Calculated properties

Q: What does GGA-PBE give for monoclinic CoAu₂InP₇ (No. 11)?
A: The formation enthalpy is -0.10 eV/atom.

Task: estimate the r2SCAN+rVV10 result for trigonal NbWSe₂Te₂ (No. 156) (remark: doubtful: it includes the strain energy of another functional's geometry).
Answer: formation enthalpy -0.50 eV/atom

Task: estimate the GGA-PBE result for rhombohedral RuTiSi₄ (No. 166) (remark: doubtful: it includes the strain energy of another functional's geometry).
Answer: formation enthalpy -0.32 eV/atom

Task: estimate the rVV10 result for cubic LiOsCa₂O₆ (No. 225).
Answer: formation enthalpy -2.18 eV/atom

Task: estimate the DFT-LDA result for tetragonal Zr₂GeO₆ (No. 139) (remark: doubtful: it includes the strain energy of another functional's geometry).
Answer: formation enthalpy -2.94 eV/atom

Task: estimate the MACE-MPA-0 (machine-learned potential) result for orthorhombic Sr₂PdO₃ (No. 71).
Answer: formation enthalpy -2.18 eV/atom

Q: What does revTPSS give for tetragonal AgCo₂Ni (No. 99) (remark: doubtful: it includes the strain energy of another functional's geometry)?
A: The formation enthalpy is 0.22 eV/atom.

Task: estimate the DFT-LDA result for rhombohedral SnZnO₂ (No. 166).
Answer: formation enthalpy -1.42 eV/atom

Q: What does PW91 give for rhombohedral CaMgS₂ (No. 166)?
A: The formation enthalpy is -1.83 eV/atom.

Q: What does r2SCAN+rVV10 give for trigonal Ni₂Al (No. 164) (remark: doubtful: it includes the strain energy of another functional's geometry)?
A: The formation enthalpy is -0.48 eV/atom.

Q: What does DFT-LDA give for cubic MgPb₂TeO₆ (remark: doubtful: it includes the strain energy of another functional's geometry)?
A: The formation enthalpy is -1.76 eV/atom.

Task: estimate the SevenNet-0 (machine-learned potential) result for tetragonal YSi₂TaO₈ (No. 119).
Answer: formation enthalpy -2.96 eV/atom

Task: estimate the PET-OMAD-S (machine-learned potential) result for monoclinic Pb₂SiN₄ (No. 6).
Answer: formation enthalpy 0.45 eV/atom

Task: estimate the GGA-PBE result for rhombohedral YSc₂AlN₄ (No. 160).
Answer: formation enthalpy -1.55 eV/atom

Task: estimate the DFT-LDA result for Li2In2SSe3 (C2).
Answer: formation enthalpy -0.89 eV/atom

Task: estimate the GGA-PBE result for orthorhombic RuMnO₄ (No. 65) (remark: doubtful).
Answer: formation enthalpy -1.34 eV/atom

Q: What does PBE+D3(BJ) give for trigonal TaReS₃Se (No. 156)?
A: The formation enthalpy is -0.69 eV/atom.

Q: What does GGA-PBEsol give for monoclinic BaHg₂Si₂Se₇ (No. 7)?
A: The formation enthalpy is -0.58 eV/atom.

Task: estimate the SevenNet-0+D3(BJ) (machine-learned potential) result for orthorhombic HfZr₂TiO₈ (No. 21) (C222 ordering, 50% unlike pairs).
Answer: formation enthalpy -3.34 eV/atom

Q: What does DFT-LDA give for Ge3Si2C3 (P3m1)?
A: The formation enthalpy is 0.30 eV/atom.

Task: estimate the GGA-PBE result for orthorhombic HfSi (No. 65) (initial space group Cmmm).
Answer: formation enthalpy -0.46 eV/atom
When HfSi (Pnma) is measured, the formation enthalpy is -142.26 kJ/mol, or -0.73719 eV/atom.

Q: What does PET-OMat-S (machine-learned potential) give for monoclinic RuNi₃Si₈ (No. 12)?
A: The formation enthalpy is -0.36 eV/atom.

Task: estimate the PBE+U result for Cu2V4O11 (C2/m).
Answer: formation enthalpy -1.98 eV/atom

Q: What does DFT-LDA give for trigonal GaAlN₂ (No. 156) (P3m1 ordering, 12% unlike pairs) (remark: doubtful: it includes the strain energy of another functional's geometry)?
A: The formation enthalpy is -1.43 eV/atom.

Q: What does r²SCAN give for ScPb2NbO6 (Pmm2) (remark: doubtful: it includes the strain energy of another functional's geometry)?
A: The formation enthalpy is -2.51 eV/atom.

Q: What does GGA-PBEsol give for trigonal HfMoCN (No. 156)?
A: The formation enthalpy is -0.75 eV/atom.

Task: estimate the SCAN result for Fe4Co3Ni (P4/mmm) (remark: doubtful: it includes the strain energy of another functional's geometry).
Answer: formation enthalpy -0.19 eV/atom

Q: What does optB86b-vdW give for rhombohedral Na₄MnSiF₁₂ (No. 166) (remark: doubtful: it includes the strain energy of another functional's geometry)?
A: The formation enthalpy is -2.92 eV/atom.

Task: estimate the r²SCAN result for tetragonal Ca₃HfTiO₇ (No. 107).
Answer: formation enthalpy -3.45 eV/atom

Task: estimate the r²SCAN result for GeHfO4 (P63mc).
Answer: formation enthalpy -2.66 eV/atom

Task: estimate the DFT-LDA result for Cr4AlPbC2 (P-6m2) (remark: doubtful: it includes the strain energy of another functional's geometry).
Answer: formation enthalpy 0.03 eV/atom

Task: estimate the r²SCAN result for cubic LaScAl₂O₆ (No. 225) (remark: doubtful: it includes the strain energy of another functional's geometry).
Answer: formation enthalpy -3.42 eV/atom